PBEsol predicts that CaRhPtGa2 (space group P4/nmm) has a bulk modulus of 117 GPa.

PET-OMat-S (machine-learned potential) predicts that Ca2Ag (space group P-62m) has a bulk modulus of 28 GPa.

PBEsol predicts that Mg2SeS (space group Fmm2) has a bulk modulus of 38 GPa.

r2SCAN predicts that sodium (space group Im-3m) has a bulk modulus of 8 GPa. Measurements on Na (Im-3m) find a bulk modulus of 6.3 GPa (293 K).

PET-MAD-S 1.6 (machine-learned potential) predicts that Y5ScIn2N2 (space group I4/mmm) has a bulk modulus of 84 GPa.

PBEsol gives Cs2CdGeTe4 (space group I-42m) a bulk modulus of 17 GPa.

PET-MAD-S 1.6 (machine-learned potential) predicts that W4Rh5Zn (space group P4/mmm) has a bulk modulus of 248 GPa.

PET-MAD-S 1.6 (machine-learned potential) predicts that La3Pd2Pt2Ga4 (space group Immm) has a bulk modulus of 83 GPa.

PBEsol predicts that TiV2C2 (space group R-3m) has a bulk modulus of 239 GPa.

MACE-MPA-0 (machine-learned potential) predicts that SnPbSb2O4Cl2 (space group Amm2) has a bulk modulus of 42 GPa.

r2SCAN predicts that Sc2TaC2 (space group C2/c) has a bulk modulus of 149 GPa.

PET-OMAD-S (machine-learned potential) predicts that Ba2CN2I2 (space group C2/m) has a bulk modulus of 29 GPa.

PBEsol gives BaMg2Au3 (space group P4/mmm) a bulk modulus of 65 GPa.

MACE-MPA-0+D3(BJ) (machine-learned potential) predicts that K2PbSn2Se4 (space group C2/m) has a bulk modulus of 23 GPa.

PET-OMat-S+D3(BJ) (machine-learned potential) gives In2Ga4TeS3Se2 (space group Cm) a bulk modulus of 23 GPa.

PET-OMat-S (machine-learned potential) gives Er2Ru3AuSn2 (space group P-4m2) a bulk modulus of 135 GPa.

SevenNet-0 (machine-learned potential) gives Sc4SiSe3 (space group I4/mmm) a bulk modulus of 75 GPa.

MACE-MPA-0 (machine-learned potential) predicts that PdPt3Te3Se5 (space group R3) has a bulk modulus of 79 GPa.

PET-OMAD-S (machine-learned potential) gives Ta6W5Mo (space group Immm) a bulk modulus of 230 GPa.

SevenNet-0 (machine-learned potential) predicts that CaY2O4 (space group Fd-3m) has a bulk modulus of 109 GPa.

PBEsol gives Sr2IrGa2 (space group C2/m) a bulk modulus of 48 GPa.

PET-MAD-S 1.6 (machine-learned potential) predicts that Ir2SnPb7 (space group Cm) has a bulk modulus of 47 GPa.

PET-MAD-S 1.6 (machine-learned potential) gives SrMg2Zn2 (space group I4/mmm) a bulk modulus of 37 GPa.

PET-OMAD-S (machine-learned potential) predicts that LaY4GaSe4 (space group Cm) has a bulk modulus of 71 GPa.